First-principles data

[RPBE//r²SCAN+rVV10] initially bare Ru(10-10), after adsorbing 8.7 Cl per nm², removal of one surface atom as Ru(g), 0.92 nm² cell (remark: not checked against measurements; an upper bound; r2SCAN+rVV10's magnetism here may be an artefact): lowest removal energy found among the sites, with any ligands supplied by the surface = 6.32 eV
[RPBE//r²SCAN+rVV10] bare ZrN(100) following chlorine adsorption, 1.2 × 10¹⁴ cm⁻² Cl added, removal of one surface atom as ZrCl(g), lateral cell area of 0.84 nm² (remark: not checked against measurements; an upper bound): lowest removal energy found among the sites, with any ligands supplied by the surface = 7.66 eV
[r²SCAN+rVV10] O adsorbed on clean Rh(111), coverage 8.0 nm⁻², removal of one surface atom as Rh(g), lateral cell area of 0.75 nm² (remark: not checked against measurements; an upper bound; r2SCAN+rVV10's magnetism here may be an artefact): lowest removal energy found among the sites, with any ligands supplied by the surface = 7.10 eV
[r²SCAN+rVV10] O adsorbed on clean Ag(111), coverage 20.8 nm⁻², removal of one surface atom as Ag(g), lateral cell area of 0.86 nm² (remark: not checked against measurements; a rebuilt layer, which a real surface needn't reach; an upper bound; the slab may be too thin): lowest removal energy found among the sites, with any ligands supplied by the surface = 3.41 eV
[RPBE//r²SCAN+rVV10] HBr/Cu2O(111) (7.3 molecules nm⁻² adsorbed on the clean surface), removal of one surface atom as CuBr(g), lateral cell area of 1.24 nm² (remark: not checked against measurements; a rebuilt layer, which a real surface needn't reach; an upper bound): lowest removal energy found among the sites, with any ligands supplied by the surface = 0.78 eV
[rev-vdW-DF2//r²SCAN+rVV10] S adsorbed on clean Cu(100), coverage 3.9 nm⁻², removal of one surface atom as Cu(g), lateral cell area of 1.01 nm² (remark: not checked against measurements; an upper bound): lowest removal energy found among the sites, with any ligands supplied by the surface = 4.28 eV
[rev-vdW-DF2//r²SCAN+rVV10] O adsorbed on clean Ta(110), coverage 4.3 nm⁻², removal of one surface atom as Ta(g), lateral cell area of 0.92 nm² (remark: not checked against measurements; an upper bound): lowest removal energy found among the sites, with any ligands supplied by the surface = 9.02 eV
[RPBE//r²SCAN+rVV10] Si(111) surface with every top-layer Si capped by one OH, after 0.9 OH per nm² are exchanged for F, removal of one surface atom as SiF(g), lateral cell area of 1.15 nm² (remark: not checked against measurements; an upper bound): lowest removal energy found among the sites, with any ligands supplied by the surface = 5.09 eV
[r²SCAN+rVV10] bare GaAs(110) following hydrogen adsorption, 4.4 × 10¹⁴ cm⁻² H added, removal of one surface atom as GaH3(g), lateral cell area of 1.35 nm² (remark: not checked against measurements; an upper bound): lowest removal energy found among the sites, with any ligands supplied by the surface = 4.47 eV
[HSE06//r²SCAN+rVV10] rearranged form of fluorinated monoclinic HfO2(-111), with F, after adsorbing 1.5 HF per nm², removal of one surface atom as H2O(g), 1.31 nm² cell (remark: not checked against measurements; a rebuilt layer, which a real surface needn't reach; an upper bound): lowest removal energy found among the sites, with any ligands supplied by the surface = 1.20 eV
[rev-vdW-DF2//r²SCAN+rVV10] S adsorbed on clean Ir(100), coverage 10.2 nm⁻², removal of one surface atom as Ir(g), lateral cell area of 1.18 nm² (remark: not checked against measurements; an upper bound): lowest removal energy found among the sites, with any ligands supplied by the surface = 8.49 eV
[r²SCAN+rVV10] rearranged form of bare C54-TiSi2(001), after adsorbing 11.5 I per nm², removal of one surface atom as TiI4(g), 1.57 nm² cell (remark: not checked against measurements; a rebuilt layer, which a real surface needn't reach; an upper bound): lowest removal energy found among the sites, with any ligands supplied by the surface = 0.39 eV
[r²SCAN+rVV10] Cl adsorbed on clean Co(0001), coverage 19.0 nm⁻², removal of one surface atom as Co(g), lateral cell area of 0.63 nm² (remark: not checked against measurements; a lower structure may exist; a rebuilt layer, which a real surface needn't reach; an upper bound; may include the layer's own relaxation): lowest removal energy found among the sites, with any ligands supplied by the surface = 5.55 eV
[RPBE//r²SCAN+rVV10] initially bare hexagonal La2O3(0001), after adsorbing 3.3 HF per nm², removal of one surface atom as H2O(g), 1.20 nm² cell (remark: not checked against measurements; a rebuilt layer, which a real surface needn't reach; an upper bound): lowest removal energy found among the sites, with any ligands supplied by the surface = 1.85 eV
[RPBE//r²SCAN+rVV10] bare NiAl(110) following oxygen adsorption, 26.0 × 10¹⁴ cm⁻² O added, removal of one surface atom as AlO(g), lateral cell area of 0.92 nm² (remark: not checked against measurements; a rebuilt layer, which a real surface needn't reach; an upper bound; its electronic state is in doubt): lowest removal energy found among the sites, with any ligands supplied by the surface = 6.82 eV
[r²SCAN+rVV10] bare RuAl(110) following oxygen adsorption, 12.0 × 10¹⁴ cm⁻² O added, removal of one surface atom as RuO4(g), lateral cell area of 1.00 nm² (remark: not checked against measurements; a rebuilt layer, which a real surface needn't reach; an upper bound; r2SCAN+rVV10's magnetism here may be an artefact): lowest removal energy found among the sites, with any ligands supplied by the surface = 20.80 eV
[r²SCAN+rVV10] β-Si3N4(0001) with 6.0 OH and 6.0 NH per nm², after adsorbing 2.7 HCl per nm², removal of one surface atom as SiCl4(g), 1.50 nm² cell (remark: not checked against measurements; a rebuilt layer, which a real surface needn't reach; an upper bound; the starting surface has a lower form): lowest removal energy found among the sites, with any ligands supplied by the surface = 5.21 eV
[HSE06//r²SCAN+rVV10] initially bare m-WO3(001) after substitution of 0.9 O/nm² by 2 Cl per O removed, removal of one surface atom as WO2Cl2(g), lateral cell area of 1.08 nm² (remark: not checked against measurements; an upper bound): lowest removal energy found among the sites, with any ligands supplied by the surface = 2.59 eV
[HSE06//r²SCAN+rVV10] Ge(100)-(2×1) surface with every dimer terminated by one H per atom, loaded with 3.1 HCl/nm², removal of one surface atom as GeHCl2(g), lateral cell area of 1.28 nm² (remark: not checked against measurements; a rebuilt layer, which a real surface needn't reach; an upper bound): lowest removal energy found among the sites, with any ligands supplied by the surface = 2.39 eV
[r²SCAN+rVV10] VN(100) from a bare start, with 1.5 N per nm² substituted, each by 3 Cl, removal of one surface atom as VCl(g), lateral cell area of 0.67 nm² (remark: not checked against measurements; an upper bound; its electronic state is in doubt): lowest removal energy found among the sites, with any ligands supplied by the surface = 6.07 eV
[RPBE//r²SCAN+rVV10] Mo(110)-(2×1)-O (0.5 ML, threefold hollow sites) after adsorption of 10.7 Cl atoms/nm², removal of one surface atom as MoO2Cl2(g), lateral cell area of 1.12 nm² (remark: not checked against measurements; a rebuilt layer, which a real surface needn't reach; an upper bound): lowest removal energy found among the sites, with any ligands supplied by the surface = 1.03 eV
[RPBE//r²SCAN+rVV10] initially bare cubic TaN(100), after adsorbing 7.8 F per nm², removal of one surface atom as NF3(g), 0.77 nm² cell (remark: not checked against measurements; an upper bound; r2SCAN+rVV10's magnetism here may be an artefact; the starting surface has a lower form): lowest removal energy found among the sites, with any ligands supplied by the surface = 12.30 eV
[r²SCAN+rVV10] H adsorbed on clean Au(100), coverage 11.9 nm⁻², removal of one surface atom as AuH(g), lateral cell area of 1.34 nm² (remark: not checked against measurements; an upper bound): lowest removal energy found among the sites, with any ligands supplied by the surface = 3.09 eV
[rev-vdW-DF2//r²SCAN+rVV10] H adsorbed on clean Nb(110), coverage 9.8 nm⁻², removal of one surface atom as Nb(g), lateral cell area of 0.92 nm² (remark: not checked against measurements; an upper bound): lowest removal energy found among the sites, with any ligands supplied by the surface = 8.90 eV
[HSE06//r²SCAN+rVV10] diamond(100)-(2×1), with one H on each dimer atom, after replacing 7.9 H per nm² by Cl, removal of one surface atom as CCl2(g), lateral cell area of 1.01 nm² (remark: not checked against measurements; an upper bound): lowest removal energy found among the sites, with any ligands supplied by the surface = 9.38 eV
[r²SCAN+rVV10] W(110)-(2×1)-O (0.5 ML, threefold hollow sites) after adsorption of 3.5 F atoms/nm², removal of one surface atom as WO2F2(g), lateral cell area of 1.13 nm² (remark: not checked against measurements; an upper bound): lowest removal energy found among the sites, with any ligands supplied by the surface = 8.07 eV
[rev-vdW-DF2//r²SCAN+rVV10] SrTiO3(001) (tetragonal, TiO2-terminated), bare before adsorption of 9.9 HCl per nm², removal of one surface atom as H2O(g), lateral cell area of 1.21 nm² (remark: not checked against measurements; a rebuilt layer, which a real surface needn't reach; an upper bound): lowest removal energy found among the sites, with any ligands supplied by the surface = 1.68 eV
[RPBE//r²SCAN+rVV10] asymmetric-dimer Si0.5Ge0.5(100)-p(2×2) dosed from the pristine state to 3.3 adsorbed H per nm², removal of one surface atom as GeH4(g), lateral cell area of 1.23 nm² (remark: not checked against measurements; an upper bound; one random arrangement of the alloy): lowest removal energy found among the sites, with any ligands supplied by the surface = 3.70 eV
[rev-vdW-DF2//r²SCAN+rVV10] fluorinated MgO(111), with 13.1 bridging F per nm², after adsorbing 2.2 HF per nm², removal of one surface atom as H2O(g), 0.92 nm² cell (remark: not checked against measurements; an upper bound): lowest removal energy found among the sites, with any ligands supplied by the surface = 3.25 eV
[RPBE//r²SCAN+rVV10] F adsorbed on clean Pd(111), coverage 1.3 nm⁻², removal of one surface atom as Pd(g), lateral cell area of 0.79 nm² (remark: not checked against measurements; an upper bound; its electronic state is in doubt; r2SCAN+rVV10's magnetism here may be an artefact): lowest removal energy found among the sites, with any ligands supplied by the surface = 3.49 eV
[RPBE//r²SCAN+rVV10] initially adsorbate-free CoSi2(111) with an outermost Si-Co-Si trilayer, bearing 3.6 adsorbed S atoms per nm², removal of one surface atom as SiS(g), lateral cell area of 1.10 nm² (remark: not checked against measurements; a rebuilt layer, which a real surface needn't reach; an upper bound): lowest removal energy found among the sites, with any ligands supplied by the surface = 2.11 eV
[rev-vdW-DF2//r²SCAN+rVV10] fluorinated TiO2(anatase)(001), 4.7 nm⁻² terminal F, loaded with 4.7 nm⁻² HF, removal of one surface atom as TiF4(g), lateral cell area of 1.28 nm² (remark: not checked against measurements; a rebuilt layer, which a real surface needn't reach; an upper bound): lowest removal energy found among the sites, with any ligands supplied by the surface = 1.97 eV